With HSE06, we obtain for Ba2Sr4PbFe4O10Br6 (P-4m2, tetragonal) (carriers: holes) (remark: or more, without spin-orbit coupling) a largest eigenvalue of the HSE06 hole effective mass tensor of 50 m_e.
With HSE06, we obtain for WMoS8 (P1) (carriers: holes) (remark: or more) a largest eigenvalue of the HSE06 hole effective mass tensor of 50 m_e.
Calculations on Ba4Sr4PbFe4Hf2O16Br6 (P-4m2) (carriers: holes) with HSE06 (remark: or more, without spin-orbit coupling) yield a largest eigenvalue of the HSE06 hole effective mass tensor of 50 m_e.
Calculations on Tl2(HF2)F (Immm, orthorhombic) with HSE06 (remark: or more) yield a largest eigenvalue of the HSE06 hole effective mass tensor of 50 m_e.
Calculations on ThHf3Zr4TeS23 (Pm, monoclinic) (carriers: holes) with HSE06 (remark: or more) yield a largest eigenvalue of the HSE06 hole effective mass tensor of 50 m_e.
Calculations on C18H5 (P2/m, monoclinic) (carriers: holes) with HSE06 (remark: or more) yield a largest eigenvalue of the HSE06 hole effective mass tensor of 50 m_e.